Al1 Ir6 Rh6 Ti3 (Fmm2, #42) | vdW-DF3-opt1 (remark: doubtful: it includes the strain energy of another functional's geometry) | excess enthalpy over a mechanical mixture of Pmmm Ir3Rh3Al2 and Pmmm Ir3Rh3Ti2 -6.084 meV/atom